## WRh₃As₅ (space group P2₁, No. 4)
r2SCAN+rVV10 results
crystal density: 9.79 g/cm^3
energy relative to the most stable decomposition products: 112 meV/atom
E_coh per atom: 4.97 eV/atom
density of states at the Fermi level: 0.32 per eV per atom

## LuMoO3 (space group P-1)
r²SCAN results
crystal density: 8.93 g/cm^3
energy relative to the most stable decomposition products: -13 meV/atom
E_coh per atom: 6.61 eV/atom

## niobium monoarsenide (NbAs) (space group P-6m2, No. 187)
r2SCAN+rVV10 results
crystal density: 7.98 g/cm^3
E_coh per atom: 5.73 eV/atom
density of states at the Fermi level: 0.174 per eV per atom
observed: NbAs (tetragonal, I41md): density 7.93 g/cm³

## Ca₃Cu₈O₁₁ (space group Ama2, No. 40)
r2SCAN+U+rVV10 results
crystal density: 5.31 g/cm^3
energy relative to the most stable decomposition products: 76 meV/atom

## Ag₃Sn₅Bi₂ (space group P3m1, No. 156)
r2SCAN+rVV10 results
crystal density: 7.50 g/cm^3
energy relative to the most stable decomposition products: 23 meV/atom
E_coh per atom: 3.17 eV/atom
density of states at the Fermi level: 0.15 per eV per atom

## Y₃Sn (space group Pm-3m, No. 221)
r²SCAN results
crystal density: 5.56 g/cm^3
energy relative to the most stable decomposition products: 113 meV/atom
E_coh per atom: 4.37 eV/atom
density of states at the Fermi level: 0.63 per eV per atom

## ScAlP (space group P3m1)
r2SCAN+rVV10 results
crystal density: 2.70 g/cm^3
energy relative to the most stable decomposition products: 440 meV/atom
E_coh per atom: 4.53 eV/atom
density of states at the Fermi level: 0.32 per eV per atom

## La₁₂Fe₆Sn (space group Im-3, No. 204)
PBEsol results
crystal density: 7.10 g/cm^3
energy relative to the most stable decomposition products: 110 meV/atom
density of states at the Fermi level: 1.10 per eV per atom

## Y₂SbO₅ (space group P2₁/m, No. 11)
r2SCAN+rVV10 results
crystal density: 5.83 g/cm^3
energy relative to the most stable decomposition products: 35 meV/atom
E_coh per atom: 6.32 eV/atom

## CoScVS₄ (space group P3, No. 143)
r2SCAN+rVV10 results
crystal density: 3.54 g/cm^3
energy relative to the most stable decomposition products: 77 meV/atom
E_coh per atom: 5.10 eV/atom

## InGeSi (space group P-3m1, No. 164)
r²SCAN results
crystal density: 5.06 g/cm^3
E_coh per atom: 3.63 eV/atom

## CdBeO2 (space group P-421m)
r²SCAN results
crystal density: 6.19 g/cm^3
energy relative to the most stable decomposition products: 89 meV/atom
E_coh per atom: 4.67 eV/atom

## Li3Te2 (space group P6/mmm)
r²SCAN results
crystal density: 3.96 g/cm^3
energy relative to the most stable decomposition products: 187 meV/atom
E_coh per atom: 2.74 eV/atom
density of states at the Fermi level: 0.09 per eV per atom

## Bi4TeS5 (space group P21/m)
r²SCAN results
crystal density: 6.46 g/cm^3
energy relative to the most stable decomposition products: 5 meV/atom
E_coh per atom: 3.02 eV/atom

## CoAl₂Ge (space group C2/m, No. 12), treated as non-magnetic
r²SCAN results
crystal density: 5.29 g/cm^3
E_coh per atom: 4.12 eV/atom
density of states at the Fermi level: 0.28 per eV per atom

## Cr₂SiBi (space group P-6m2, No. 187)
r2SCAN+rVV10 results
crystal density: 7.46 g/cm^3
energy relative to the most stable decomposition products: 353 meV/atom
E_coh per atom: 3.52 eV/atom
density of states at the Fermi level: 0.40 per eV per atom

## Hf₃Pd₄Ge (space group Im-3m, No. 229)
r²SCAN results
crystal density: 12.25 g/cm^3
E_coh per atom: 5.37 eV/atom
density of states at the Fermi level: 0.851 per eV per atom

## CsRb₂Al₃Si₁₄ (space group R-3, No. 148)
LAK results
crystal density: 2.89 g/cm^3
energy relative to the most stable decomposition products: 10 meV/atom

## SrRu₂Te₅ (space group Cmcm, No. 63)
r²SCAN results
crystal density: 6.97 g/cm^3
energy relative to the most stable decomposition products: 288 meV/atom
E_coh per atom: 3.74 eV/atom
density of states at the Fermi level: 0.48 per eV per atom

## ScCr₂Co (space group P4/nmm, No. 129)
r²SCAN results
crystal density: 5.93 g/cm^3
energy relative to the most stable decomposition products: 106 meV/atom
E_coh per atom: 3.97 eV/atom
density of states at the Fermi level: 0.42 per eV per atom

## Ba2SrGe2 (space group C2/c)
r²SCAN results
crystal density: 4.53 g/cm^3
energy relative to the most stable decomposition products: 65 meV/atom
E_coh per atom: 3.35 eV/atom
density of states at the Fermi level: 0.07 per eV per atom

## Mg₃IrO₅ (space group Pmn2₁, No. 31)
r²SCAN results
crystal density: 6.47 g/cm^3
energy relative to the most stable decomposition products: 77 meV/atom
E_coh per atom: 5.16 eV/atom
density of states at the Fermi level: 0.19 per eV per atom

## SnGe₂O₅ (space group Cmmm, No. 65)
r2SCAN+rVV10 results
crystal density: 6.74 g/cm^3
energy relative to the most stable decomposition products: 332 meV/atom
E_coh per atom: 4.70 eV/atom

## Ba4CoS5 (space group Pca21)
r²SCAN results
crystal density: 4.24 g/cm^3
energy relative to the most stable decomposition products: 25 meV/atom
E_coh per atom: 4.78 eV/atom